Calculated properties

At the r2SCAN on r2SCAN+rVV10 geometries level, an O atom (in C7H12HfNO2; bonded to H, O and Hf; donating an H bond to O) of the adsorbed product of the step O-Hf(C5H5)(NMe2)2* + H2O2 → O-Hf(C5H5)(NMe2)(OOH)* + HNMe2 (earlier: HfCp(NMe2)3 binds at O-H and loses NMe2 as HNMe2) on α-cristobalite SiO2(101) with 4.9 single silanols per nm² (coverage 0.61 per nm²) (remark: the product may have lower forms; less sure, as electrons probably drifted into a level that the hole pulls down) shows a Bader charge of O (with the core hole, counting its charge) of -0.48 e and an adsorbate's gain of Bader electrons with the core hole (which overstates the charge transfer) of 0.11.
At the r2SCAN on r2SCAN+rVV10 geometries level, a surface O atom (bonded to 4 Al; 2.3 Å below the surface's top heavy atom; one of 10 alike) of hydroxylated α-Al₂O₃(11̄02) surface with 4.1 terminal and 4.1 bridging OH groups per nm² shows a Bader charge of O (ground state) of -1.66 e, a Bader charge of O (with the core hole, counting its charge) of -0.96 e and a range of the initial-state O 1s shifts over the like atoms (highest less lowest) of 0.17 eV.
According to r2SCAN on r2SCAN+rVV10 geometries, an O atom (bonded to C) of intact adsorbed tricarbonyl(1,3-cyclohexadiene)ruthenium on hydroxylated m-HfO₂(1̄11) slab with 2.3 singly coordinated and 2.3 bridge-bonded OH groups per nm² of surface (surface concentration Γ = 0.76 nm⁻²) has a Bader charge of O (ground state) of -1.15 e, a Bader charge of O (with the core hole, counting its charge) of -0.69 e and an adsorbate's gain of Bader electrons with the core hole (which overstates the charge transfer) of 0.08.